First-principles data

We ran rev-vdW-DF2 on monoclinic Bi2In2Te3S3 (space group #6) and found that its energy of mixing from BiInS3 and BiInTe3 in the R3m structure is 37.88 meV/atom.